| Formula | Symmetry | Case | Functional | Remark | A_iso(²⁹Si) [MHz] | ²⁹Si dipolar hyperfine coupling T (A∥ = a_iso + 2T) [MHz] |
|---|---|---|---|---|---|---|
| diamond cubic Si | Fd-3m, No. 227 | Sn_Si-V_Si, charge -1, spin 1/2, about C2h symmetry, nucleus: Si with 4 Si at 2.35 to 2.36 Å, 3.9 Å from the atom with the most spin, mean of 4 alike | HSE06 hybrid DFT | sensitive to the k-mesh; the isotropic part lacks core polarization | -8.16 | -2.34 |